Within r2SCAN, for the best-conducting or the mean polarisation, purple plague (AuAl2) (Fm-3m) is found to have an energy of the lowest plasmon for the best-conducting or the mean polarisation of 2.21 eV.

Within r2SCAN, for the best-conducting or the mean polarisation, Cu2HgZr (Fm-3m) is found to have an energy of the lowest plasmon for the best-conducting or the mean polarisation of 12.53 eV.

Within r2SCAN, for the best-conducting or the mean polarisation, ScTe (P6_3/mmc) (wavelength: 800, thickness: 10) is found to have an energy of the lowest plasmon for the best-conducting or the mean polarisation of 2.06 eV.

Ni2Si2Y (I4/mmm) was studied in r2SCAN, for the best-conducting or the mean polarisation (remark: above a zero of ε1 at 2.81 eV that is too damped to count), where its energy of the lowest plasmon for the best-conducting or the mean polarisation equals 17.14 eV.

AlBaCu2 (R-3m) was studied in r2SCAN, for the best-conducting or the mean polarisation, where its energy of the lowest plasmon for the best-conducting or the mean polarisation equals 9.92 eV.

Within r2SCAN, for the best-conducting or the mean polarisation, CaPtSr3 (Pm-3m) (remark: above a zero of ε1 at 0.73 eV that is too damped to count) is found to have an energy of the lowest plasmon for the best-conducting or the mean polarisation of 5.48 eV.

Within PBE, for the best-conducting or the mean polarisation, Cu4ScZn (F-43m) (wavelength: 633, thickness: 10) is found to have an energy of the lowest plasmon for the best-conducting or the mean polarisation of 11.90 eV.

Sc2PdPt (Amm2) was studied in r2SCAN, for the best-conducting or the mean polarisation (remark: above a zero of ε1 at 1.59 eV that is too damped to count), where its energy of the lowest plasmon for the best-conducting or the mean polarisation equals 11.48 eV.

Within PBEsol, for the best-conducting or the mean polarisation, BZr2 (P-3m1) (wavelength: 633, thickness: 10) (remark: above a zero of ε1 at 1.95 eV that is too damped to count) is found to have an energy of the lowest plasmon for the best-conducting or the mean polarisation of 17.72 eV.

Hg2Mg (I4/mmm) was studied in r2SCAN, for the best-conducting or the mean polarisation, where its energy of the lowest plasmon for the best-conducting or the mean polarisation equals 7.88 eV.

Mg2Zn (I4/mmm) was studied in r2SCAN, for the best-conducting or the mean polarisation, where its energy of the lowest plasmon for the best-conducting or the mean polarisation equals 11.63 eV.

BLiPt3 (P-62m) was studied in r2SCAN, for the best-conducting or the mean polarisation (remark: above a zero of ε1 at 4.66 eV that is too damped to count), where its energy of the lowest plasmon for the best-conducting or the mean polarisation equals 15.81 eV.

Within r2SCAN, for the best-conducting or the mean polarisation, Ca2HHfN2 (P-3m1) (wavelength: 1550, thickness: 10) is found to have an energy of the lowest plasmon for the best-conducting or the mean polarisation of 1.94 eV.

CuLiSb (R-3m) was studied in r2SCAN, for the best-conducting or the mean polarisation, where its energy of the lowest plasmon for the best-conducting or the mean polarisation equals 2.61 eV.

BiIn5Pt3 (P3m1) was studied in r2SCAN+rVV10, for the best-conducting or the mean polarisation, where its energy of the lowest plasmon for the best-conducting or the mean polarisation equals 13.17 eV.

Within r2SCAN, for the best-conducting or the mean polarisation, ordered Ba0.5Sr0.5Tl3 (P4/mmm) is found to have an energy of the lowest plasmon for the best-conducting or the mean polarisation of 9.75 eV.

Within r2SCAN, for the best-conducting or the mean polarisation, Ca4In3Si (Im-3m) is found to have an energy of the lowest plasmon for the best-conducting or the mean polarisation of 11.82 eV.

Within r2SCAN, for the best-conducting or the mean polarisation, Cd2PtSr (Cmcm) is found to have an energy of the lowest plasmon for the best-conducting or the mean polarisation of 7.64 eV.

Within PBEsol, for the best-conducting or the mean polarisation, Th3InC (Pm-3m) (wavelength: 485, thickness: 10) is found to have an energy of the lowest plasmon for the best-conducting or the mean polarisation of 8.53 eV.

Within r2SCAN, for the best-conducting or the mean polarisation, In2PtSr (Cmcm) is found to have an energy of the lowest plasmon for the best-conducting or the mean polarisation of 11.67 eV.

Within PBEsol, for the best-conducting or the mean polarisation, AgBaO2 (P4/mmm) (wavelength: 633, thickness: 200) is found to have an energy of the lowest plasmon for the best-conducting or the mean polarisation of 2.27 eV and a photon energy at which transitions between bands give an ε2 of 1 for the best-conducting or the mean polarisation of 0.98 eV.

Within PBEsol, for the best-conducting or the mean polarisation, RhPdSi (F-43m) (wavelength: 633, thickness: 10) is found to have an energy of the lowest plasmon for the best-conducting or the mean polarisation of 13.22 eV.

Within PBEsol, for the best-conducting or the mean polarisation, BaPt2Bi2 (I4/mmm) (wavelength: 633, thickness: 10) (remark: above a zero of ε1 at 0.97 eV that is too damped to count) is found to have an energy of the lowest plasmon for the best-conducting or the mean polarisation of 10.69 eV.

Pd2SnTe3Se3 (R3) was studied in r2SCAN+rVV10, for the best-conducting or the mean polarisation (remark: above a zero of ε1 at 0.34 eV that is too damped to count), where its energy of the lowest plasmon for the best-conducting or the mean polarisation equals 18.84 eV.